Calculated properties

Task: estimate the HSE06 (relaxed in HSE06) result for the F_O defect in melt-quenched amorphous InGaZnO4 (quench rate: 3 K/ps) (O site, original bond lengths 1.97 Å (Zn) and 2.10, 2.27, 2.45 Å (In)) (remark: a learned potential made the glass; not checked against measurements; one site in one model).
Answer: ΔE_rxn of O vacancy filling (½F2 reference, charge 0 → +1, E_F = E_C, negative when favored) -4.60 eV and ΔE_rxn of O vacancy filling (½F2 reference, charge +2 → +1, E_F = E_C, negative when favored) -4.62 eV